[rev-vdW-DF2] Langmuir–Hinshelwood step cyclo[C(CH₂CH₂)CHCHCHCHCH](a) + O(a) → cyclo[C(CHCH₂)CHCHCHCHCH](a) + OH(a) over Ru(10-15) (remark: a lower path, on which other bonds change too, may exist): dTS(C-H), breaking bond = 1.39 Å, d(H–O) at the transition state for the incipient bond = 1.39 Å, rigid-slab imaginary frequency at the first-order saddle point, given as a positive number = 1420 1/cm, net atomic Bader charges summed over the adsorbate in the transition state = -1.34 e, zero-point vibrational energy correction to the forward reaction barrier = -0.23 eV